crystal; space group; case; functional; remark; result; experimental value
CuBiO2; C2/m; -; HSE06; -; calculated band gap 2.28 eV; -
Li4Bi4SeS3; Cm; -; SOGGA; -; energy of mixing from LiBiS and LiBiSe in the P21/m structure -0.261 meV/atom; -
Ba1 Sr4 Zn1; P4/mmm; (110) face, thickness t = 8.5 Å; LDA; doubtful; density of states within about 0.2 eV of the Fermi level 0.997 states/eV per atom; -
Al1 Mg7 Pt4; C2; intermediate pair configuration; r2SCAN; -; density of states within about 0.4 eV of the Fermi level 0.318 states/eV per atom; -
M-yttrium tantalate; C2/c; substitutional C on the O site (3-fold site), C doping level: 12.5%; r2SCAN+rVV10; -; "net spin moment of the cell 2 μB; largest spin moment on one atom 1.041 μB"; -
Cu1 Pd2 Sc3; P4/mmm; -; r2SCAN; -; volume 17.6 Å³/atom; -
Ag6 Au5 Ga1; Immm; (001) face, thickness t = 6.0 Å; PBEsol; -; surface energy 1.17 J/m2; -
B1 S3 Te4 Y8; R-3m; neutral Te-site vacancy (site 1 of 2), 32-atom cell, chemical potentials of the pure elements; HSE06; doubtful: it includes the strain energy of another functional's geometry; formation energy 3.89 eV; -
aphthitalite (K1.5Na0.5SO4); -; neutral S-site vacancy, 28-atom cell, chemical potentials of the pure elements; PET-OMat-S+D3(BJ) (machine-learned potential); -; formation energy 13.95 eV; -
Al3 As4 In3 P2; P3m1; substitutional Si on the P site (next to 4 Al), 1 out of 6; LDA; doubtful; "net spin moment of the cell 0.113 μB; largest spin moment on one atom 0.026 μB"; -
C1 Si5 Sn2; Cm; -; HSE06; doubtful: it includes the strain energy of another functional's geometry; formation energy 0.24 eV/atom; -
Cl6 Li2 Rb1 Y1; R-3; neutral Cl self-interstitial, 40-atom cell, chemical potentials of the pure elements; optPBE-vdW; doubtful: it includes the strain energy of another functional's geometry; formation energy 0.57 eV; -
La5Ga4Al; P4/mmm; -; optB88-vdW; -; calculated band gap 0.00 eV; -
Hf2PdSi2; C2/m; (100) surface, 8.9 Å film; r2SCAN; -; surface energy 2.18 J/m2; -
Ir7 Ni2 Y3; C2/m; neutral Ir-site vacancy (7-fold site), 36-atom cell, chemical potentials of the pure elements; PET-OMat-S (machine-learned potential); -; formation energy 2.02 eV; -
Pb3 S2 Se1; Immm; (100) face, thickness t = 10.5 Å; HSE06; -; ionization potential 4.57 eV; -
Al5 La1 Rh1; P4/mmm; neutral H in an interstitial position, 28-atom cell, chemical potentials of the pure elements; r2SCAN; -; formation energy 0.08 eV; -
Mo1 Ni2 Ru2; I4mm; -; r2SCAN; -; density of states within about 0.4 eV of the Fermi level 1.191 states/eV per atom; -
Cs2 In9 Rb1; I-4m2; -; PET-MAD-S 1.6 (machine-learned potential); -; "elastic constant C44 14.55 GPa; highest zone-centre vibration of the computed cell 195.7 cm⁻¹; energy of mixing from CsIn3 and RbIn3 in the I-4m2 structure -0.257 meV/atom; Poisson's ratio (Hill average) 0.267; longitudinal speed of sound in a polycrystal 2.836 km/s; transverse speed of sound in a polycrystal 1.598 km/s"; -
Cu1 Ga1 Mn1 S3; P1; -; N12; -; largest spin moment on one atom 4.101 μB; -
Sr3Bi2; R-3c; neutral Bi vacancy, 30-atom cell, Bi-rich; r2SCAN+rVV10; doubtful: it includes the strain energy of another functional's geometry; formation energy 3.48 eV; -
La3Al2Sn2; Immm; (010) surface, 11.4 Å film; PBEsol; -; density of states within about 0.2 eV of the Fermi level 0.889 states/eV per atom; -
Be1 Mg2 S2 Se1; Cm; -; PET-OMAD-S (machine-learned potential); -; formation energy -1.16 eV/atom; -
In2Al6AsSb7; P3m1; Ge substituting for In (next to 3 As and 1 Sb), 1 in 6; M06-SX; doubtful; "net spin moment of the cell 0.500 μB; largest spin moment on one atom 0.048 μB"; -
As1 Bi1 Sr3; Pmmn; -; r2SCAN+SOC; doubtful: it includes the strain energy of another functional's geometry; formation energy -1.23 eV/atom; -
monoclinic Y2O3; C2/m; Ta substituting for Y (site 2 of 3), 1 in 18; HISS; -; "calculated widest gap near the Fermi level 4.710 eV; calculated gap between filled and empty levels 1.321 eV; net spin moment of the cell 2 μB; largest spin moment on one atom 0.797 μB"; undoped Y2O3 (Ia-3): band gap = 5.6 eV (approximate)
In1 S6 Sb3; P21/m; two-dimensional structure, number of layers: 2; LDA; doubtful: the cells may differ in a second way, such as a distortion that only some of them made, so their differences needn't come from the stated change; hole mass (harmonic mean over directions) 0.695 m_e; -
Ca4 F4 S1 Te1; Cmmm; -; mBEEF; -; volume 18.8 Å³/atom; -
Nb2 Pd1 S4 Se2; C2/m; -; optB86b-vdW; -; density of states within about 0.4 eV of the Fermi level 0.180 states/eV per atom; -
Y2Sc3In3N8; C2/m; Pb substituting for Y, 1 in 4; GAM; -; "calculated widest gap near the Fermi level 1.009 eV; calculated gap between filled and empty levels 0.000 eV"; -
Mo4 Nb2 Ta1 W4; C2/m; -; r2SCAN; -; "density of states within about 0.4 eV of the Fermi level 0.434 states/eV per atom; energy of mixing from TaNb2W8 and TaNb2Mo8 in the C2/m structure -10.36 meV/atom"; -
rutile ruthenium(IV) oxide; -; substitutional C on the O site, 1 out of 16; r2SCAN; -; density of states within about 0.4 eV of the Fermi level 0.610 states/eV per atom; -